Compound & Symmetry & Method & R2SCAN gap with the coupling [eV] \\
\hline
CdPdPt2O6 & Cmmm & r2SCAN + SOC & 0.82 \\
CsY(NH$_2$)$_4$ & C2/c & r2SCAN + SOC & 3.06 \\